Simulation summary

Calculations on adsorbed NH3 on clean Pnma NiSi(010), with b the shortest cell edge (molecular adsorption, coverage 0.89 nm⁻²) with RPBE (remark: the thin slab distorts; the surface is metastable, as it has a lower form) yield a shortest bond from adsorbate N to surface Si of 2.01 angstrom. Calculations on N(CH3)2 adsorbed on Si-terminated tetragonal MoSi2(112) precovered with 2.4 N(CH3)2 per nm² (1.24 nm² surface supercell) with rev-vdW-DF2 yield a shortest N–Si bond length between adsorbate and surface of 1.75 angstrom, a r_max(C–H), adsorbate-internal bonds of 1.11 angstrom and a r_max(C–N), adsorbate-internal bonds of 1.46 angstrom.